Computed values

Q: What does r²SCAN, from the optical spectrum give for Mg3NiZnSn3 (space group Cm)?
A: The Drude plasma frequency is 5.00 eV.

Q: What does PBEsol give for rhombohedral Ni2Mg2LiSb2 (space group No. 160)?
A: The net spin moment is 0.00 μB/atom.

Task: estimate the at 0 K, r²SCAN result for tetragonal CsAs4F13 (space group No. 82).
Answer: maximum rij^S 17.91 pm/V, maximum clamped n³r/ε (ε along the applied field) 4.71 pm/V and clamped (n³r)_max 60.5 pm/V

Q: What does r2SCAN give for tetragonal BiPO4 (space group No. 141)?
A: The static k value is 25.0.

Q: What does r²SCAN+rVV10 give for tetragonal Hf5Te4 (space group No. 87)?
A: The net spin moment is 0.00 μB/atom.

Q: What does the Bethe-Salpeter equation (on r²SCAN's bands) give for rhombohedral CePbBa2O6 (space group No. 148)?
A: The total oscillator strength of the first bright excitonic transition is 0.16 per nm³, the singlet–triplet exchange splitting of the lowest exciton is 155.5 meV, the lowest bright exciton oscillator strength for optimally polarised light is 0.5 per nm³, the S1 exciton binding energy (BSE) is 0.729 eV and the energy offset ΔE of the lowest optically bright exciton from the lowest singlet state is 437 meV.

Task: estimate the r2SCAN result for Rb3Au3Bi2 (space group R-3m).
Answer: theoretical minimum direct energy gap 1.44 eV

Q: What does r2SCAN give for rhombohedral ordered Mg0.5Cd0.5Br2 (space group No. 166)?
A: The electron effective mass for density of states calculations is 0.38 m0, the electron effective mass in the lightest direction is 0.35 m0, the effective electron mass mn* in the direction of largest mass is 0.52 m0, the energy separation to the next conduction band at the CBM is 1.79 eV, the r2SCAN DOS effective mass of holes is 6.99 m0 and the mh* along the lightest direction is 2.47 m0.

Task: estimate the r2SCAN result for tetragonal BiAu2Mg3 (space group No. 123).
Answer: net spin moment 0.00 μB/atom

Task: estimate the PBEsol result for Li2SbTe5 (space group P4/mmm) (wavelength: 800, thickness: 10).
Answer: lowest principal plasma energy 4.53 eV, plasma frequency anisotropy ωp,mid/ωp,max along the principal axes 0.79, photon-energy span of the optically clear window above the lowest-lying plasmon mode 0.00 eV, reflectivity at 800 nm 79 %, localized surface plasmon resonance quality factor −ε1/ε2 at 800 nm 1.14 and L* 91

Q: What does r2SCAN give for NiSi4 (space group R-3m)?
A: The ΔHf is -0.11 eV atom⁻¹.

Task: estimate the r2SCAN result for orthorhombic Re2MoB (space group No. 63).
Answer: average volume per atom 12.5 Å³ per atom